Computed values

At the PBEsol level, K4OCl2 (I4/mmm) shows a V/N of 28.9 A^3/atom. According to optB88-vdW, Sr2Ir2GaGe (P4mm) has a V/N of 23.6 A^3/atom. At the MACE-MPA-0 (machine-learned potential) level, HgZn4SSe4 (R3m) shows a V/N of 24.3 A^3/atom. At the AM05 level, CaRu2Zn2B (P4/mmm) shows a V/N of 15.5 A^3/atom. At the SevenNet-l3i5 (machine-learned potential) level, PdCu2Al3 (P4/mmm) shows a V/N of 13.7 A^3/atom. At the MACE-MPA-0 (machine-learned potential) level, Ga5Al3N7P (P3m1) shows a V/N of 12.3 A^3/atom. At the rev-vdW-DF2 level, 1T-hafnium diselenide (P-3m1) (at 3 GPa) shows a V/N of 23.1 A^3/atom. According to PET-OMAD-S+D3(BJ) (machine-learned potential), HgCd3SeTe3 (P3m1) has a V/N of 31.6 A^3/atom. According to HISS, TaNi2Si2 (I4/mmm) has a V/N of 12.4 A^3/atom. According to r²SCAN+D3(BJ)-ATM, LaRu2GeP (I4mm) (+1% biaxial strain in the (001) plane) has a V/N of 17.9 A^3/atom. According to PET-OMat-S+D3(BJ) (machine-learned potential), TlInCl4Br2 (P1) has a V/N of 29.4 A^3/atom. At the LDA level, HSbS2 (C2/m) shows a V/N of 19.4 A^3/atom.